Calculated properties

the reaction CH2NH* → CH2* + NH* on Rh(111)
functional: harmonic transition-state theory on r²SCAN+rVV10//rev-vdW-DF2
remark: the same calculation in rev-vdW-DF2 missed its lab check on barriers; the slab's lower magnetic state isn't used
log10 of the forward rate constant in s⁻¹ (200 °C): 0.0
log10 of the forward rate constant in s⁻¹ (300 °C): 2.5
log10 of the forward rate constant in s⁻¹ (400 °C): 4.2
log10 of the backward rate constant in s⁻¹ (300 °C, per site at unit coverages): -2.3
log10 of the reaction probability per collision from the gas (300 °C): 0.0

Ir_6 cluster on 1L-MoTe2, lowest form found, unreacted with the surface
functional: r²SCAN+rVV10
remark: this method missed its lab check; rests on an intact structure that is metastable against reacting with the surface
binding energy per atom against isolated adatoms (positive if bound): 1.36 eV
energy to detach one atom as an isolated adatom: 1.67 eV
energy per atom relative to the bulk metal: 2.78 eV
binding energy per atom against free atoms (positive if bound): 4.80 eV
energy to split into adsorbed clusters of 4 and 2 atoms: 3.08 eV
energy to split into adsorbed clusters of 3 and 3 atoms: 3.07 eV

amorphous In-Ga oxide (In:Ga = 1:1), O atom (bonded to 3 In and 1 Ga; 2.88 Å from the defect) at an O vacancy holding one H (charge +1; as H on metal; the missing O was bonded to 3 In; nearest metals In at 2.0 Å, In at 2.1 Å, In at 2.5 Å, Ga at 3.2 Å and In at 3.5 Å)
functional: LAK on r²SCAN geometries
remark: such values missed their lab check; a learned potential made the glass
quadrupole coupling C_Q of ¹⁷O: 1.87 MHz

In-Ga-Zn oxide (amorphous, 1:3:2 metal atomic ratio), O atom (bonded to 2 Ga and 1 Zn; 3.53 Å from the defect) at an O vacancy (charge +2; the missing O was bonded to 2 Ga and 1 Zn; nearest metals Ga at 2.3 Å, Zn at 2.7 Å, Ga at 3.2 Å, Ga at 3.4 Å and Zn at 3.5 Å)
functional: r2SCAN meta-GGA
remark: not checked against measurements; a learned potential made the glass; without the cell's charged background, about 0.2 eV higher per unit of positive charge; with the core hole its sign may differ
initial-state O 1s binding-energy shift (relative to its element's mean in the defect-free film): 0.03 eV
initial-state O 1s binding-energy shift (relative to the same atom without the defect): 0.40 eV

4H-SiC, H_i-C_Si, 4H polytype, charge +1, Cs symmetry, local vibrational mode: the 3rd highest of 6
functional: HSE06 at r²SCAN's lattice
remark: may lie within the host's longitudinal optical band
harmonic wavenumber (96-site cell, one k-point): 1027 cm-1

polar o-phase (Pca21) ZrO2 (011) film with 8 layers of metal ions and vacuum on both sides, polar axis c, with 1 HF taken up on each face per 38 Å² cell
functional: one-shot HSE06 on r²SCAN+rVV10 orbitals and geometries
remark: not checked against measurements; it may have no barrier to the lower form; sensitive to the arrangement of H; only metastable; the k-mesh can miss a band edge
electron affinity (from the bulk band edge, polarization's positive face): 2.17 eV
electron affinity (from the bulk band edge, polarization's negative face): 3.97 eV

otherwise H-covered Si(110), band of the Ge-H stretch of GeH3 bonded to Si (one mode per cell) at the reacting site after the step GeH4(g) → GeH3* + H* (at two bonded surface atoms (bare Si and bare Si)), 1.3 nm² cell
functional: rev-vdW-DF2
remark: the product may have lower forms
mean length of the stretching bonds: 1.536 Å

β-Si3N4, Zr_Si, charge 0
functional: r2SCAN meta-GGA
remark: such values missed their lab check
initial-state N 1s binding-energy shift from the perfect crystal (mean over 2 atoms 2.0 Å from the defect's centre, the 3rd highest in value of 3 sorts there): -0.70 eV
initial-state N 1s binding-energy shift from the perfect crystal (one atom 2.0 Å from the defect's centre, the 2nd highest in value of 3 sorts there): -0.60 eV
initial-state N 1s binding-energy shift from the perfect crystal (one atom 2.0 Å from the defect's centre, the highest in value of 3 sorts there): -0.39 eV
initial-state N 1s binding-energy shift from the perfect crystal (one atom 2.8 Å from the defect's centre): 0.55 eV
initial-state N 1s binding-energy shift from the perfect crystal (one atom 3.2 Å from the defect's centre): 0.30 eV
initial-state N 1s binding-energy shift from the perfect crystal (one atom 3.4 Å from the defect's centre): 0.17 eV

clean Cu(111) surface, reaction AlCl3 → AlCl2* + Cl*, 0.88 nm² cell, gas at 10 Pa
functional: transition-state theory on r²SCAN+rVV10
remark: this method missed its lab check on sticking probabilities; the product can fall back, so it assumes a further step that takes 1 s
log10 of the net rate per site in s⁻¹, ignoring competing reactions (150 °C): -0.4
log10 of the net rate per site in s⁻¹, ignoring competing reactions (250 °C): -0.3
log10 of the net rate per site in s⁻¹, ignoring competing reactions (350 °C): -0.3
log10 of the net rate per site in s⁻¹, ignoring competing reactions (450 °C): -1.3

gas-phase dissociation Pd(PMe3)⁺ → Pd + PMe3⁺
functional: ωB97M-V//ωB97X-D3(BJ)
remark: not checked against measurements; unsure, as CCSD(T) disagrees
dissociation energy at 0 K: 2.94 eV

clean m-HfO2(-111), O atom (bonded to H and C, and to Hf of the surface; donating an H bond to O) of intact adsorbed MeOH, coverage 0.76 per nm²
functional: r²SCAN ΔSCF on r²SCAN+rVV10 geometries
remark: not checked against measurements
core-level O 1s binding-energy shift (relative to O bonded to H and C in gaseous MeOH): -1.21 eV
initial-state part of the O 1s shift (relative to O bonded to H and C in gaseous MeOH): 1.15 eV
final-state (screening) part of the O 1s shift (relative to O bonded to H and C in gaseous MeOH): -2.36 eV

uncovered MgO (100) crystal face, etch step CH2F2(g) → CH2F (on 1 Mg and 1 O) + F (on 1 Mg) (CH2F2 breaking its C-F bond), 1.41 nm² cell
functional: r²SCAN+rVV10
change in the cell's outward dipole (with the products adsorbed, from the surface before the step): -0.59 e Å

HfN [Fm-3m, no. 225], randomly placed S atoms on N sites, 2.9 per 100 lattice sites, or 6% of the N sites
functional: DFT (PBEsol)
density: 13.8 g/cm³
volume change from the perfect crystal with as many sites (uncertain by 0.5 points or more): 2.6 %

(N, F) co-doped SrHfO3 perovskite (1 N and 1 F on O sites per 8 f.u.), lowest arrangement found, stress-free, space group P1, pseudocubic axes a ≤ b ≤ c, single domain at 0 K and fixed strain
functional: DFT (PBEsol)
remark: the same calculation in r2SCAN+rVV10 missed its lab check
mean static permittivity: 28.9
static permittivity along a: 29.2
static permittivity along b: 27.9
static permittivity along c: 29.5

bixbyite Y2O3, Ta_i
functional: DD-RSH-CAM
remark: a lower state may be missing; spin-orbit coupling matters here, and is left out; less sure for a partly filled d or f shell; the host's gap may be too wide; this method missed its lab check
transition level above valence band (+3/+2): 4.28 eV
transition level below conduction band (+3/+2): 2.81 eV
transition level above valence band (+2/+1): 5.50 eV
transition level below conduction band (+2/+1): 1.58 eV
transition level above valence band (+1/0): 5.84 eV
transition level below conduction band (+1/0): 1.24 eV

fluorite-type ScH2, r2SCAN structure
functional: LAK + Boltzmann transport with a constant mean free path
remark: the same calculation in r2SCAN missed its lab check
ordinary weak-field Hall coefficient at 295 K (negative if electron-like): 0.140 ×10⁻¹⁰ m³/C

Al3Sc [Pm-3m, no. 221], Pd on Al's site at the coherent twin boundary on (111), a mirror twin
functional: RPBE on rescaled r²SCAN geometries (VASP)
remark: not checked against measurements
segregation energy (on the site nearest the fault plane, negative if bound): -0.113 eV

MoCl5 adsorption complex on O-terminated TiN(111), with the O overlayer continuing the N sublattice at 1 ML and one third of its atoms bonded to H, coverage 1.08 per nm², intact
functional: vdW-DF2
remark: not checked against measurements; an idealized termination; a bond of the surface opens
adsorption energy (negative if bound): -2.48 eV

HfZrO4 [Pc, no. 7], H_i-Al_Zr, polar orthorhombic phase, Hf and Zr in alternate (001) planes, charge 0, atom: O with 2 Hf at 2.04 to 2.15 Å and 1 Zr at 2.05 Å, 1.8 Å from the defect
functional: HSE06 ΔSCF on r²SCAN geometries
remark: such values missed their lab check
core-level O 1s binding-energy shift (relative to the same site in the perfect crystal): -0.46 eV
core-level O 1s binding-energy shift (relative to the mean over O's sites in the perfect crystal): -0.23 eV

gas-phase dissociation pyrrole⁺ → C4H4N⁺ (SMILES C1=C[N]C=C1) + H
functional: ωB97M-V//ωB97X-D3(BJ)
remark: not checked against measurements; a ground state's spin is unsure
dissociation energy at 0 K: 4.97 eV

sphalerite-structure Al0.67Sc0.33N:La (8.33 at.% of cations), stress-free, one quasi-random Al28Sc16La4N48 cell
functional: DFT-LDA
remark: not checked against measurements
lattice constant a: 4.584 Å

interstitial O near the a-HfO2/a-InGaZn4O7 interface, 3.3 Å into the amorphous InGaZn4O7 from interface 1, bonded to 1 O + 2 Zn at charge 0, bonded to 1 Hf + 3 Zn at charge -2
functional: r2SCAN meta-GGA
remark: one site in one model; shallow levels aren't counted; includes a wider rearrangement of the stack; the defect moves or rebonds away from this site; its depth differs with its charge
stable charge with the Fermi level at the VBM of amorphous InGaZn4O7: 0.00 e
stable charge with the Fermi level at the CBM of amorphous InGaZn4O7: -2 e

O-loss channel forming NbF3⁻ in DEA to gaseous NbOF3
functional: ωB97M-V//ωB97X-D3(BJ)
remark: not checked against measurements; a ground state's spin is unsure
thermochemical threshold energy at 0 K: 6.53 eV

α-quartz SiO2 [P3221], C on Si's site next to interstitial Cu, in its lowest form at each charge
functional: HSEsol
remark: not checked against measurements
relaxation volume (charge +2, Fermi level at the valence band top): -14.5 Å³
relaxation volume (charge +2, Fermi level at the conduction band bottom): 18.8 Å³